Crystal & System & Method & Remark & Total spin population on the C atoms [electrons] & Total spin population on the O atoms [electrons] & Total spin population on the S atoms [electrons] & Total spin population on the Si atoms [electrons] \\
\hline
4H-SiC & sulfur-oxygen pair (S$_\text{C}$–O$_\text{i}$), polytype 4H, quasicubic (k) site of the C sublattice, defect charge +1, total spin 1/2, local symmetry ≈ C1 & DD-PBE0 on HSE06 geometries & this charge is never the stable one & 0.77 & 0.12 & 0.00 & 0.11 \\